Calculations on tetragonal ordered Mg0.25Cd0.25Hg0.5S (space group I-42m) with DFT (PBEsol) yield an elastic constant C13 of 53.36 GPa, an elastic constant C33 of 69.74 GPa, an elastic constant C44 of 24.52 GPa, a Poisson's ratio (Hill average) of 0.373, a longitudinal speed of sound in a polycrystal of 3.808 km/s and a transverse speed of sound in a polycrystal of 1.711 km/s.
With r²SCAN+SOC, we obtain for W3Te (space group Pm-3n) a volume of 16.9 Å³ per atom.
Calculations on tetragonal In2Pd (space group I4/mcm) (-0.8% (100) biaxial strain) with MACE-MPA-0 (machine-learned potential) yield a lowest optical phonon at the zone centre (negative if imaginary) of 65.19 cm⁻¹.
With vdW-DF, we obtain for IrCo3Si4 (space group R3) a computed band gap of 0.00 eV.
With hybrid DFT (HSE06), we obtain for half-Heusler FeTiTe a volume of 16.2 Å³ per atom.
Calculations on monoclinic SnPb2CaTe4 (space group P2/m) (uniaxial [001] strain of -1.2%) with hybrid DFT (HSE06) (remark: without LO-TO splitting) yield a top optical phonon of 168 cm⁻¹.
Calculations on tetragonal CoRuZrSc (space group P4mm) (-1.2% (100) biaxial strain) with DFT (r2SCAN) yield a lowest optical phonon at the zone centre (negative if imaginary) of 121.6 cm⁻¹.
With rVV10, we obtain for trigonal TiSb2O6F2 (space group P-3) a lowest optical phonon at the zone centre (negative if imaginary) of 71.78 cm⁻¹.
Calculations on orthorhombic BiFe2SbO8 (space group Immm) (uniaxial [100] strain of +1.6%) with DFT (PBEsol) yield a volume of 11.2 Å³ per atom.
Calculations on monoclinic YLaO4 (space group Cm) with vdW-DF-cx yield a hole mass (harmonic mean over directions) of 1.596 m_e.
With DFT (r2SCAN), we obtain for La2SeSF2 (space group Imm2) a highest zone-centre vibration of the computed cell of 353.7 cm⁻¹ and an energy of mixing from LaSF and LaSeF in the P-6m2 structure of 6.563 meV/atom.
With DFT (PBEsol), we obtain for Al3AsSb2 (space group P-3m1) an energy of formation of -0.06 eV per atom.
Calculations on merenskyite (palladium ditelluride) (uniaxial [11-20] strain of -2%) with hybrid DFT (HSE06) (remark: without LO-TO splitting) yield a top optical phonon of 192 cm⁻¹.
With DFT (LDA), we obtain for rhombohedral Ge3C (space group R-3m) a volume of 16.4 Å³ per atom.
With MACE-MPA-0 (machine-learned potential), we obtain for cubic PbTiCa2O6 (space group Fm-3m) a volume of 13.5 Å³ per atom.
With DFT (r2SCAN), we obtain for In4GaAs3Sb2 (space group R3m) (at 6 GPa) a lowest optical phonon at the zone centre (negative if imaginary) of 22.41 cm⁻¹.
Calculations on FrRb2H3 (space group P-3m1) with r²SCAN+rVV10 yield a volume of 28.4 Å³ per atom.
With DFT (r2SCAN), we obtain for SrCoO6Br (space group P312) (-1% uniaxial strain along [0001]) a volume of 12.4 Å³ per atom.
With HSE03, we obtain for orthorhombic CuNiSc (space group Cmcm) a computed band gap of 0.00 eV.
With optB88-vdW, we obtain for tetragonal In2Si (space group I4/mcm) (remark: doubtful: it includes the strain energy of another functional's geometry) an energy of formation of 0.27 eV per atom.
With DFT (PBEsol), we obtain for tetragonal Zn2Pd2Ca (space group I4/mmm) a computed band gap of 0.00 eV.
Calculations on rhombohedral NbCu3SeTe3 (space group R3m) with DFT (PBEsol) yield a static permittivity of 10.4.
Calculations on orthorhombic ordered Mg0.5Cd0.5HfO3 (space group Amm2) with r²SCAN+D3(BJ) yield an energy of formation of -3.00 eV per atom.
Calculations on Ca2PtGaO6 (space group R-3) (at 4 GPa) with DFT (PBEsol) yield a density of states within about 0.2 eV of the Fermi level of 0.492 states/eV per atom.